First-principles data

## HfV3Pb2C2 (P3m1)
GAM results
density of states within about 0.2 eV of the Fermi energy: 0.646 states/eV per atom